Simulation summary

compound & symmetry & theory & electronic dielectric constant & minimum optical phonon frequency at q = 0 [1/cm] & highest zone-centre phonon wavenumber with the longitudinal-optical (LO) correction [1/cm] & measured \\
\hline
stannite copper zinc germanium sulfide & No. 121 & r²SCANh & 6.94 & 83 & 401 & Cu2ZnGeS4 (phase not stated): electronic permittivity 6.3 (Sellmeier extrapolation to infinite wavelength, spectroscopic ellipsometry) \\